Simulation summary

| formula | space group | case | functional | remark | result |
|---|---|---|---|---|---|
| Cr$_{2}$Rh | Fd$\bar{3}$m, No. 227 | - | DFT-LDA | - | lowest q = 0 optical phonon frequency ν$_{opt}$ (minus sign if imaginary) 162.6 cm-1 |
| MoIr$_{5}$ | Cmmm, No. 65 | at p = 8 GPa | GGA-PBEsol | - | lowest q = 0 optical phonon frequency ν$_{opt}$ (minus sign if imaginary) 115.8 cm-1 |
| YNiP$_{2}$ | I$\bar{4}$m2, No. 119 | - | optB88-vdW | - | lowest q = 0 optical phonon frequency ν$_{opt}$ (minus sign if imaginary) 167.3 cm-1 |
| CaRu$_{2}$GeAs | I4mm, No. 107 | - | r²SCAN | - | lowest q = 0 optical phonon frequency ν$_{opt}$ (minus sign if imaginary) 144.3 cm-1 |
| CsInS$_{2}$ | R$\bar{3}$m, No. 166 | - | GGA-PBEsol | - | lowest q = 0 optical phonon frequency ν$_{opt}$ (minus sign if imaginary) 56.21 cm-1; κ$_{l}$,avg (300 K) 1.845 W/(m K); in-plane (⊥ c) lattice thermal conductivity at 300 K 1.884 W/(m K); c-axis κ$_{lat}$ at 300 K 1.767 W/(m K); lattice thermal conductivity (κ$_{xx}$ + κ$_{yy}$ + κ$_{zz}$)/3 at 300 K with one isotope per element 1.846 W/(m K) |
| Ca$_{4}$LaB$_{3}$O$_{10}$ | Cm, No. 8 | at p = 5 GPa | GGA-PBEsol | - | lowest q = 0 optical phonon frequency ν$_{opt}$ (minus sign if imaginary) 16.13 cm-1; average electronic part of the relative permittivity 3.333; n$_{∞}$ (orientational average) 1.826 |
| LaIrZn | P$\bar{6}$m2, No. 187 | - | rev-vdW-DF2 | - | lowest q = 0 optical phonon frequency ν$_{opt}$ (minus sign if imaginary) 58.92 cm-1 |
| Sc$_{2}$Co$_{3}$Ga | R$\bar{3}$m, No. 166 | - | DFT-LDA | - | lowest q = 0 optical phonon frequency ν$_{opt}$ (minus sign if imaginary) 104.4 cm-1 |
| HfCo2Au | P4/mmm | - | GGA-PBEsol | - | lowest q = 0 optical phonon frequency ν$_{opt}$ (minus sign if imaginary) 110.6 cm-1 |
| RbLiAg$_{2}$Te$_{2}$ | P$\bar{3}$m1, No. 164 | - | vdW-DF3-opt2 | - | lowest q = 0 optical phonon frequency ν$_{opt}$ (minus sign if imaginary) 19.18 cm-1 |
| ordered BeSe$_{0.25}$Te$_{0.75}$ | P$\bar{4}$m2, No. 115 | at p = 6 GPa | DFT-LDA | - | lowest q = 0 optical phonon frequency ν$_{opt}$ (minus sign if imaginary) 77.93 cm-1 |
| SrAgZnSi$_{2}$ | I$\bar{4}$m2, No. 119 | - | HSE12s | - | lowest q = 0 optical phonon frequency ν$_{opt}$ (minus sign if imaginary) 87.38 cm-1 |
| Rh$_{3}$Zn$_{2}$Sb | P$\bar{3}$m1, No. 164 | ε_[11$\bar{2}$0] = +2%, uniaxial | r²SCAN | - | lowest q = 0 optical phonon frequency ν$_{opt}$ (minus sign if imaginary) 95.73 cm-1 |
| ordered Mg$_{0.5}$Zn$_{0.5}$O | R3m, No. 160 | at p = 2.5 GPa | GGA-PBEsol | - | lowest q = 0 optical phonon frequency ν$_{opt}$ (minus sign if imaginary) 113.1 cm-1; κ$_{l}$,avg (300 K) 43.76 W/(m K); in-plane (⊥ c) lattice thermal conductivity at 300 K 49.63 W/(m K); c-axis κ$_{lat}$ at 300 K 32.01 W/(m K); lattice thermal conductivity (κ$_{xx}$ + κ$_{yy}$ + κ$_{zz}$)/3 at 300 K with one isotope per element 47.97 W/(m K) |
| Ta2CrMn2Fe | C2/m | - | PET-OMat-S (machine-learned potential) | - | lowest q = 0 optical phonon frequency ν$_{opt}$ (minus sign if imaginary) 123.7 cm-1 |
| Ta$_{5}$W | P$\bar{3}$m1, No. 164 | - | GGA-PBEsol | - | lowest q = 0 optical phonon frequency ν$_{opt}$ (minus sign if imaginary) 104.7 cm-1 |
| Al2AsSb | P-4m2 | +2.4% biaxial strain in the (001) plane | GGA-PBEsol | - | lowest q = 0 optical phonon frequency ν$_{opt}$ (minus sign if imaginary) 76.45 cm-1; κ$_{l}$,avg (300 K) 35.66 W/(m K); in-plane (⊥ c) lattice thermal conductivity at 300 K 38.16 W/(m K); c-axis κ$_{lat}$ at 300 K 30.64 W/(m K); lattice thermal conductivity (κ$_{xx}$ + κ$_{yy}$ + κ$_{zz}$)/3 at 300 K with one isotope per element 36.26 W/(m K) |
| CaIn$_{2}$O$_{4}$ (calcium indate) | Fd$\bar{3}$m, No. 227 | - | GGA-PBEsol | - | lowest q = 0 optical phonon frequency ν$_{opt}$ (minus sign if imaginary) 90.25 cm-1; average electronic part of the relative permittivity 4.074; n$_{∞}$ (orientational average) 2.018; Δn (n$_{e}$ − n$_{o}$) 0.000 |
| RuNO$_{2}$F$_{6}$ | Cmmm, No. 65 | at p = 6 GPa | rVV10 | doubtful: it relaxed to a cell whose proportions differ from the given one's by over 8% | lowest q = 0 optical phonon frequency ν$_{opt}$ (minus sign if imaginary) -52.24 cm-1 |
| Nb$_{2}$CrMn | Fm$\bar{3}$m, No. 225 | ε_[001] = +2%, uniaxial | HSE | - | lowest q = 0 optical phonon frequency ν$_{opt}$ (minus sign if imaginary) 220.9 cm-1 |
| BaBi$_{2}$Al$_{2}$O$_{7}$ | R32, No. 155 | (0001)-plane biaxial strain: +0.75% | MACE-MPA-0 (machine-learned potential) | - | lowest q = 0 optical phonon frequency ν$_{opt}$ (minus sign if imaginary) -47.42 cm-1 |
| TlHGeF6 | P1 | - | GGA-PBEsol | - | lowest q = 0 optical phonon frequency ν$_{opt}$ (minus sign if imaginary) 40.69 cm-1; average electronic part of the relative permittivity 2.279; n$_{∞}$ (orientational average) 1.510 |
| RbAcTe2 | P63/mmc | - | r2SCAN+D4 | - | lowest q = 0 optical phonon frequency ν$_{opt}$ (minus sign if imaginary) 23.46 cm-1; average electronic part of the relative permittivity 5.067; n$_{∞}$ (orientational average) 2.251; Δn (n$_{e}$ − n$_{o}$) -0.243 |
| La$_{2}$NiTe | R$\bar{3}$m, No. 166 | - | HSE03 | - | lowest q = 0 optical phonon frequency ν$_{opt}$ (minus sign if imaginary) 57.50 cm-1 |